Computed values

trigonal PdCoMgO3 (#156) by r2SCAN+U => ρ_calc 6.60 g/cm3, signed distance to the hull of all other phases (positive above) 35 meV per atom, DOS at EF 0.16 per eV per atom
Mn4N3 (R-3m) by r2SCAN => maximum local magnetic moment 3.29 μB, spontaneous magnetization 0.00 T, abs(P(EF)) 0.00 %, energy by which FM order is favored over the best competing order -200 meV per magnetic atom
triclinic NbTa2O8 (#2) by HSE06 => calculated band-gap energy 3.55 eV
rhombohedral SnAl2As2 (#166) by r2SCAN+rVV10 => net magnetization 0.00 μB per atom
monoclinic W4O11I2 (#15) by r2SCANh => heat of formation -1.98 eV per atom
triclinic Rh2GeS5 (#2) by r2SCAN+rVV10 => calculated band-gap energy 0.23 eV
monoclinic P4O9 (#11) by r2SCAN+rVV10 => volume per atom 12.4 Å^3/atom
triclinic OsSnNa2O6 (#2) by r2SCAN => maximum local magnetic moment 0.41 μB, spontaneous magnetization 0.00 T
(210) cubic Co2Mg3 surface (#213) by r2SCAN => work function 3.43 eV
YFe10Ge2 (I4/mmm) by r2SCAN => K0 126 GPa
HfSnN2 (R3m) by r2SCAN => ρ_calc 8.34 g/cm3
cubic SmNa3Sb2 (#206) by r2SCAN+rVV10 (remark: 4f moments left out) => net magnetization 0.00 μB per atom